Computed values

Compound, Space group, System, Theory, Remark, Result
SbAsO5, C2, -, r2SCAN+rVV10, -, crystallographic density Dx 6.31 g cm⁻³; energy above the lowest-energy combination of other phases 125 meV atom⁻¹; atomization energy per atom 4.18 eV atom⁻¹
EuHg7GaP15, Cm, -, r2SCAN+rVV10, the magnetic order is undecided, maximum local moment m_max 6.82 μ_B; saturation magnetization 0.16 T; spin polarization ratio at the Fermi energy (absolute value) 32 %; energy of the lowest non-ferromagnetic order relative to the ferromagnetic state 1 meV per magnetic atom
CsNb3SnSb4, P6/mmm, -, r2SCAN+rVV10, -, volume per atom 29.5 A^3/atom
SnIr2Hf2Te, P-4m2, (112) surface plane, r²SCAN, "on (112), next to Hf and Ir", CH4 dissociated-state energy with the fragments next to each other (r2SCAN meta-GGA) -0.76 eV